Calculated properties

Crystal, Symmetry, Case, Functional, Remark, Result, expt.
orthorhombic LaAlO₃, Imma, -, HSE06 hybrid DFT, -, lowest zone-center optical phonon frequency (negative if imaginary) 29.03 1/cm, -
MgHgS2, Pmc21, -, r2SCAN meta-GGA, -, hole conductivity effective mass (directional harmonic mean) 0.567 m_e, -
monoclinic WAs₂, C2/m, -, MS-B86bl, -, V/N 16.8 Å³ per atom, -
tetragonal Pd₄S, P-42₁c, under uniaxial strain of -1% in the [110] direction, DFT (PBEsol), -, "density of states within about 0.2 eV of the Fermi energy 0.509 states/eV per atom; E_strain 0.652 meV per atom; uniaxial stress (+ tensile, − compressive) -1.447 GPa", -
Ni5Pd3Ag2, C2, -, DFT (PBEsol), doubtful: it relaxed to a cell whose proportions differ from the given one's by over 8%, density of states within about 0.4 eV of the Fermi energy 1.421 states/eV per atom; spin polarisation in the vicinity of the Fermi level -55.72 %; Hill shear modulus 65.38 GPa; modulus of elasticity (Hill average) 175.5 GPa; highest phonon frequency at q = 0 for the cell used in the calculation 267.8 1/cm; highest spin magnetic moment among all atomic sites 0.731 μ_B, -
monoclinic Ta₅Pt, C2/m, +0.75% biaxial strain parallel to (100), DFT (PBEsol), -, density of states within about 0.2 eV of the Fermi energy 0.671 states/eV per atom; E_strain 1.859 meV per atom; avg. in-plane stress (+ = tension) 2.211 GPa, -
trigonal CdHg₂SeTe₂, P3m1, -, r2SCAN meta-GGA, -, calculated electronic band gap 0.00 eV, -
orthorhombic CaPbHf₂O₆, Imm2, +1% biaxial strain parallel to (100), HSE06 hybrid DFT, -, calculated electronic band gap 4.43 eV, -
Au2AgAl, P4/mmm, on the lattice of Au2AgZn, r2SCAN meta-GGA, -, density of states within about 0.2 eV of the Fermi energy 0.238 states/eV per atom; average band velocity magnitude at EF 10.91 10⁵ m/s; Drude plasma energy ħω_p averaged over directions 7.933 eV; intraband plasma frequency ωp (E ∥ ab) 8.050 eV; c-axis Drude plasma frequency 7.692 eV; ⟨ρλ⟩ (orientational average) 10.19 10⁻¹⁶ Ω m², -
rhombohedral CdTl₄P₄S, R3m, -, r2SCAN meta-GGA, -, formation energy per atom -0.03 eV atom⁻¹, -
β-Ga₂Se₃, -, -, HSE12, -, calculated electronic band gap 2.27 eV, "band gap = 1.96 eV (β, 300 K, indirect, electroabsorption)"
Pt3Cu2, R-3m, at 16 GPa, r2SCAN meta-GGA, without LO-TO splitting, maximum zone-center phonon frequency (no LO-TO splitting) 280 1/cm, -